an additional tin atom in the amorphous La2O3 matrix (charge state 0, ground-state site in each structural model, averaged over models) was studied in HSE06 on r2SCAN geometries (remark: not checked against measurements; a learned potential made the glass; the glass settled further in some cells; this method may prefer other sites), where its solution energy relative to a free Sn atom equals -1.35 eV.

Chlorine in an interstitial position in nickel silicide Ni2Si (space group #62) (most favorable position, Cl surrounded by 4 Ni and 2 Si atoms, supplied by HCl decomposition with H2 evolution) was studied in r2SCAN+rVV10 on rescaled r2SCAN geometries (remark: not checked against measurements; the small cell strains the interstitial, raising its energy), where its solution energy without ZPE correction equals 6.90 eV and its solution energy E_sol with r²SCAN ZPE equals 6.90 eV.

Within r²SCAN, interstitial Rh in WC (space group P-6m2) (remark: not checked against measurements) is found to have a dissolution energy of Rh, referenced to bulk Rh of 10.68 eV.

Within r2SCAN+rVV10 on rescaled r2SCAN geometries, interstitial Cl in RuTi (space group Pm-3m) (most stable site, Cl next to 2 Ru and 4 Ti, Cl taken from Cl2 gas) (remark: not checked against measurements) is found to have a solution energy without ZPE correction of 5.00 eV and a solution energy E_sol with r²SCAN ZPE of 5.06 eV.

Within DD-PBE0 on r2SCAN geometries, an additional aluminum atom in the amorphous GeSe2 matrix (charge state +1, E_F at midgap, averaged over the lowest-energy site of each cell) (remark: not checked against measurements; a learned potential made the glass; the guest binds to a flaw of the glass in some cells) is found to have a solution energy relative to a free Al atom of -5.07 eV.

One He atom in amorphous MgSiO3 (at one cell's lowest site, centred 2.35 Å from the nearest atom of the undisturbed glass, closest contact He to Mg 2.35 Å) was studied in r2SCAN on r2SCAN+rVV10 geometries (remark: not checked against measurements; a learned potential made the glass), where its E(host + dissolved gas) − E(host) − E(free gas) equals 0.08 eV.

Within RPBE on r2SCAN geometries, a tungsten dopant on a silicon site in niobium silicide NbSi2 (space group #180) (chemical-potential range limited by precipitation of the pure elements or by vacancies forming spontaneously, without other compounds as competing phases) (remark: not checked against measurements) is found to have a heat of solution of bulk tungsten at the Nb-rich limit of 1.78 eV and a heat of solution of bulk tungsten at the Si-rich limit of 2.57 eV.

A nickel dopant on a nitrogen site in tungsten nitride W2N (space group #141) was studied in optB86b-vdW on r2SCAN geometries (remark: not checked against measurements; the host's order may not be its lowest), where its defect formation energy of dissolved Ni, chemical potentials set by bulk Ni and N2 equals 3.92 eV.

Within r2SCAN+rVV10, one NO molecule in amorphous SiO2 with one OH group per six Si atoms (Si36O75H6 model) (most stable site in a single supercell, center 3 Å from the nearest unperturbed host atom, shortest guest–host distance d(N–O) = 3.00 Å) (remark: not checked against measurements; the glass is a bond-switching model; the search can miss sites where the gas takes an electron or reacts) is found to have an E(host + dissolved gas) − E(host) − E(free gas) of -0.36 eV and an E_sol(with ZPE) − E_sol(without ZPE) of 0.03 eV.

Bromine trapped by the tantalum vacancy in tantalum nitride Ta2N (space group #162) (Br coordination: 7 Ta + 4 N, incl. E_f(V_Ta) vs. elemental Ta, Br source: HBr, H2 released) was studied in PBEsol on rescaled r2SCAN geometries (remark: not checked against measurements), where its solution energy without ZPE correction equals 4.64 eV and its solution energy E_sol with r²SCAN ZPE equals 4.65 eV.

A cadmium dopant on a nitrogen site in niobium nitride Nb2N (space group #162) (lowest-energy inequivalent site, rich limits bounded by the elemental phases or spontaneous vacancy formation, competing compounds not considered) was studied in PBEsol on r2SCAN geometries (remark: not checked against measurements), where its heat of solution of bulk cadmium at the Nb-rich limit equals 6.49 eV and its heat of solution of bulk cadmium at the N-rich limit equals 9.71 eV.

Within PBEsol on r2SCAN geometries, an yttrium dopant on a silicon site in iridium silicide IrSi (space group #62) (remark: not checked against measurements) is found to have a dissolution energy of Y with elemental bulk Y and Si as reference states of 1.88 eV.

Within PBEsol on r2SCAN geometries, a zinc dopant on a silicon site in zirconium silicide ZrSi2 (space group #63) (lowest-energy inequivalent site, rich limits bounded by the elemental phases or spontaneous vacancy formation, competing compounds not considered) (remark: not checked against measurements) is found to have a heat of solution of bulk zinc at the Zr-rich limit of -0.87 eV and a heat of solution of bulk zinc at the Si-rich limit of 0.27 eV.

Within r²SCAN, a calcium dopant on a titanium site in titanium aluminum nitride Ti2AlN (space group #194) (remark: not checked against measurements) is found to have a dissolution energy of Ca with elemental bulk Ca and Ti as reference states of 2.68 eV.

Within r²SCAN, an additional scandium atom in the amorphous Si2N2O matrix (charge state +3, E_F at midgap, averaged over the lowest-energy site of each cell) (remark: not checked against measurements; a learned potential made the glass; the guest binds to a flaw of the glass in some cells) is found to have an E_sol (ref. bulk Sc) of 0.66 eV and a solution energy relative to a free Sc atom of -3.35 eV.

Within PBEsol on r2SCAN geometries, osmium in an interstitial position in molybdenum carbide Mo2C (space group #60) (remark: not checked against measurements) is found to have a dissolution energy of Os, referenced to bulk Os of 6.29 eV.